With Boltzmann equation in r2SCAN, we obtain for V2SiO5 (space group Fddd) (temperature: 600) (remark: without scattering by spins) a κl,avg at T = 600 K (r²SCAN) of 5.5 W/(m·K), a r2SCAN BTE phonon thermal conductivity κph in the direction of poorest heat conduction at 600 K of 3.19 W/(m·K) and a lattice thermal conductivity anisotropy ratio κ_max/κ_min at 600 K (BTE, r2SCAN) of 2.12.

With Boltzmann equation in r2SCAN, we obtain for rock salt CaO (temperature: 600) a κl,avg at T = 600 K (r²SCAN) of 12.4 W/(m·K), a r2SCAN BTE phonon thermal conductivity κph in the direction of poorest heat conduction at 600 K of 12.35 W/(m·K), a lattice thermal conductivity anisotropy ratio κ_max/κ_min at 600 K (BTE, r2SCAN) of 1.00, a mean fractional phonon linewidth at T = 600 K from r²SCAN Boltzmann transport calculations of 4.00 % and a fraction of the phonon thermal conductivity carried by interband tunneling at 600 K (r2SCAN BTE) of 2.00 %.